| Compound | Space group | Method | Result |
|---|---|---|---|
| Li2Ba | #140 | DFT (r2SCAN) | D_calc 2.29 g/cc; cohesive energy 1.65 eV atom⁻¹ |
| RbCr2F6 | #62 | r²SCAN+U | D_calc 3.86 g/cc; ΔE vs. competing phases -9 meV per atom |
| AgCu2NbSe4 | I-42m | vdW-DF-cx | D_calc 6.12 g/cc |
| ThFe2Ni3 | #191 | DFT (r2SCAN) | D_calc 9.92 g/cc; ΔE vs. competing phases 93 meV per atom; cohesive energy 5.04 eV atom⁻¹; Fermi-level density of states 0.72 per eV per atom |
| ScCoSi | P-62m | DFT (r2SCAN) | D_calc 5.08 g/cc; Fermi-level density of states 0.40 per eV per atom |
| (C4H6N2)Br2 | C2/m | r²SCAN+D4 | D_calc 2.38 g/cc; ΔE vs. competing phases 247 meV per atom |
| Ba2NiF6 | #139 | r²SCAN+U | D_calc 5.54 g/cc |
| InAl3As4 | #31 | DFT (r2SCAN) | D_calc 4.26 g/cc; ΔE vs. competing phases 8 meV per atom; cohesive energy 3.64 eV atom⁻¹ |
| LiMn3CuP3 | #31 | DFT (r2SCAN) | D_calc 4.09 g/cc; ΔE vs. competing phases 56 meV per atom; cohesive energy 3.67 eV atom⁻¹; Fermi-level density of states 0.30 per eV per atom |
| Mn(CN)2 | #102 | DFT (r2SCAN) | D_calc 1.58 g/cc; ΔE vs. competing phases 370 meV per atom; cohesive energy 5.49 eV atom⁻¹ |
| ZrOsSi | Ima2 | DFT (PBE) | D_calc 10.67 g/cc; ΔE vs. competing phases -193 meV per atom; cohesive energy 7.24 eV atom⁻¹; Fermi-level density of states 0.37 per eV per atom |
| Mn5Co2Ga | Pmn21 | DFT (r2SCAN) | D_calc 7.32 g/cc; cohesive energy 3.64 eV atom⁻¹; Fermi-level density of states 0.46 per eV per atom |